r²SCAN gives Na4Te20Tl15 [#79] a crystallographic density D_x of 7.16 g/cm³, an E_compound − E_competing phases of 61 meV atom⁻¹, an E_coh of 2.42 eV per atom and a density of states at the Fermi energy of 0.28 per eV per atom. HSE06, on the structure from r2SCAN+rVV10, of the electrons alone, at long wavelengths gives NaLiF2 [P-4m2] a refractive index n (HSE06) of 1.305 and an optical birefringence from the HSE06 hybrid functional of 0.000. r2SCAN+D4 predicts that NbSBr [R3m] has an electron effective mass averaged in the layer plane of 1.14 mₑ. DD-r2SCANH with spin-orbit coupling gives CuKSe3Zr [#65] an offset of the lowest direct gap above the band gap computed with DD-r²SCANH of 0.00 eV. GGA-PBE predicts that CRe [#221] has a crystallographic density D_x of 14.06 g/cm³, an E_compound − E_competing phases of 600 meV atom⁻¹, an E_coh of 7.25 eV per atom and a density of states at the Fermi energy of 0.47 per eV per atom. r2SCAN+rVV10 predicts that As3Ca2Mn4P [#164] has a m*_DOS,e of 2.67 mₑ, an electron effective mass in the lightest direction of 1.06 mₑ, a m*_e along the heaviest axis of 1.24 mₑ, a CB to CB+1 separation ΔE at the CBM k-point of 0.00 eV, a valence-band DOS effective mass of 0.87 mₑ and a minimum eigenvalue of the hole effective-mass tensor of 0.34 mₑ. G0W0 with spin-orbit coupling gives AsCsH2 [#38] a computed energy gap of 3.38 eV. HSE gives MgTiF6 [R-3] a computed direct band gap of 7.05 eV.